{"compound": "Au6Hg5", "space_group": "P63/mcm", "method": "DFT-r2SCAN", "bulk modulus [GPa]": 94}
{"compound": "ScTe", "space_group": "P63/mmc", "method": "r²SCAN+rVV10", "bulk modulus [GPa]": 71}
{"compound": "PtMg2Sr", "space_group": "Cmcm", "method": "r²SCAN+rVV10", "bulk modulus [GPa]": 45}
{"compound": "ZnMn2N", "space_group": "Cmcm", "method": "DFT-r2SCAN", "bulk modulus [GPa]": 105}
{"compound": "TaZr3C2N2", "space_group": "R-3m", "method": "DFT-r2SCAN", "bulk modulus [GPa]": 271}
{"compound": "HfPbS3", "space_group": "Pnma", "method": "r²SCAN+rVV10", "bulk modulus [GPa]": 39}
{"compound": "Nb36CuGa17C18", "space_group": "P-6m2", "method": "DFT-r2SCAN", "bulk modulus [GPa]": 187}
{"compound": "InAuHo", "space_group": "P-62m", "method": "DFT-PBEsol", "bulk modulus [GPa]": 98}